DFT results

formula  space group  system  theory  remark  result
MoIr$_{2}$Cu  P4/mmm  -  DFT (PBEsol)  -  elastic Debye temperature θ$_{D}$ 397.2 K
Al2PAs  P-4m2  -  DFT (PBEsol)  -  V/N 21.6 Å³/atom
InAl$_{2}$As$_{3}$  Imm2  (001)-plane biaxial strain: -2.4%  DFT (PBEsol)  -  strain-induced change in total energy 8.950 meV/atom; average in-plane normal stress (+ tensile, − compressive) -2.484 GPa
TiWS2Te2  P-6m2  -  vdW-DF-C09  doubtful: it includes the strain energy of another functional's geometry  formation enthalpy -0.71 eV per atom
Al$_{5}$N$_{2}$P$_{3}$  R3m  under uniaxial strain of -2.4% in the [11$\bar{2}$0] direction  BEEF-vdW  -  V/N 16.2 Å³/atom
ReAlSn  I4mm  -  DFT (PBEsol)  doubtful: the gap is so narrow that the bands may be inverted  harmonic mean of the directional hole effective masses 0.635 m_0
V$_{3}$W  Cmcm  -  DFT (r2SCAN)  -  electron-phonon coupling parameter 0.754; mean free path l$_{e}$ of conduction electrons at 300 K 3.397 nm
V2NAs  P63/mmc  -  PET-OMAD-S (machine-learned potential)  -  C$_{44}$ 129.2 GPa; ν (Hill average) 0.307; v$_{L}$ (polycrystal) 6.766 km s⁻¹; polycrystalline transverse sound velocity 3.571 km s⁻¹; elastic Debye temperature θ$_{D}$ 528.0 K
SrCu$_{2}$Te$_{2}$  I4/mmm  -  hybrid DFT (HSE06)  without LO-TO splitting  highest optical phonon frequency at Γ 138 cm⁻¹
V$_{2}$GaC  R$\bar{3}$m  -  DFT (PBEsol)  -  resistivity ρ at 300 K 20.1 μΩ-cm
Ge$_{3}$Se$_{4}$O$_{2}$  P1  (010)-plane biaxial strain: -2.4%  evGW0@PBEsol  -  computed lowest direct bandgap 2.697 eV
half-Heusler LaPtBi  F$\bar{4}$3m  -  revM06  -  computed lowest direct bandgap 0.818 eV